| Formula | System | Theory | Remark | Result |
|---|---|---|---|---|
| (Ca, Si)-codoped w-AlN with Ca on 4.17% and Si on 4.17% of cation sites | fully relaxed, single Al₄₄Ca₂Si₂N₄₈ SQS, single domain | r2SCAN+rVV10 | this method missed its lab check | piezoelectric charge constant d33 5.5 pm/V; piezoelectric charge constant d31 -2.3 pm/V; piezoelectric charge constant d15 -3.0 pm/V; effective d33,f of a film clamped by its substrate, along c 4.09 pm/V |
| wurtzite GaN with Mg on 8.33% of the cation sites and O on 8.33% of the anion sites | fully relaxed, single Ga₄₄Mg₄N₄₄O₄ SQS, single domain | DFT (LDA) | the same calculation in r2SCAN+rVV10 missed its lab check | piezoelectric charge constant d33 3.4 pm/V; piezoelectric charge constant d31 -1.8 pm/V; piezoelectric charge constant d15 -3.9 pm/V; effective d33,f of a film clamped by its substrate, along c 2.45 pm/V |
| polar orthorhombic (Pca21) Hf0.5Zr0.5O2 with Ta on 3.12% of the cation sites and N on 1.56% of the anion sites | stress-free, one quasi-random Zr16Hf15TaO63N cell, single domain, axis 1 the long one and 3 along the polarization as counted from fluorite | DFT (LDA) | not checked against measurements | piezoelectric charge constant d33 -2.7 pm/V; piezoelectric charge constant d31 -1.3 pm/V; piezoelectric charge constant d32 -2.3 pm/V; piezoelectric charge constant d15 -2.1 pm/V; piezoelectric charge constant d24 8.4 pm/V; effective d33,f of a film clamped by its substrate, along c -3.96 pm/V |
| polar Pca2₁ phase of ZrO₂ with 6.25 cat.% Pb and compensating vacancies on 3.12% of O sites | at zero stress, single quasirandom Zr₃₀Pb₂O₆₂ supercell without domain walls, tensor axes: 1 long axis, 3 along P (P = 0 in fluorite) | DFT (LDA) | not checked against measurements | piezoelectric charge constant d33 -3.3 pm/V; piezoelectric charge constant d31 -0.8 pm/V; piezoelectric charge constant d32 -4.5 pm/V; piezoelectric charge constant d15 -1.7 pm/V; piezoelectric charge constant d24 8.7 pm/V; effective d33,f of a film clamped by its substrate, along c -5.08 pm/V |
| polar orthorhombic (Pca21) ZrO₂ with In on 6.25% of the cation sites and Ta on 6.25% of the cation sites | at zero stress, single quasirandom Zr₂₈In₂Ta₂O₆₄ supercell without domain walls, tensor axes: 1 long axis, 3 along P (P = 0 in fluorite) | DFT (PBEsol) | not checked against measurements | piezoelectric charge constant d33 -2.5 pm/V; piezoelectric charge constant d31 -3.8 pm/V; piezoelectric charge constant d32 -2.5 pm/V; piezoelectric charge constant d15 -3.5 pm/V; piezoelectric charge constant d24 9.5 pm/V; effective d33,f of a film clamped by its substrate, along c -4.45 pm/V |
| wurtzite Al0.75Sc0.25N with Be on 4.17% of the cation sites and O on 4.17% of the anion sites | stress-free, one quasi-random Al34Sc12Be2N46O2 cell, single domain | DFT (PBEsol) | the same calculation in r2SCAN+rVV10 missed its lab check | piezoelectric charge constant d33 19.5 pm/V; piezoelectric charge constant d31 -7.1 pm/V; piezoelectric charge constant d15 -2.6 pm/V; effective d33,f of a film clamped by its substrate, along c 11.30 pm/V |
| polar o-phase HfO₂ with Zr on 25% of cation sites, the dopants occupying neighbouring cation planes one after another, perpendicular to the Pca2_1 c axis | mechanically free, Hf₂₄Zr₈O₆₄ cell, monodomain, long axis as 1, polarization as 3, sign of P taken from the fluorite reference | DFT (PBEsol) | not checked against measurements | piezoelectric charge constant d33 -2.1 pm/V; piezoelectric charge constant d31 -2.5 pm/V; piezoelectric charge constant d32 -2.1 pm/V; piezoelectric charge constant d15 -2.6 pm/V; piezoelectric charge constant d24 8.0 pm/V; effective d33,f of a film clamped by its substrate, along c -3.61 pm/V |
| Al₀.₆₇Sc₀.₃₃N (wurtzite, anion-site occupancy: C 2.08%, O 2.08%) | fully relaxed, single Al₃₂Sc₁₆CN₄₆O SQS, single domain | hybrid DFT (HSE06) | the same calculation in r2SCAN+rVV10 missed its lab check | piezoelectric charge constant d33 22.2 pm/V; piezoelectric charge constant d31 -7.8 pm/V; piezoelectric charge constant d15 -2.2 pm/V; effective d33,f of a film clamped by its substrate, along c 12.22 pm/V |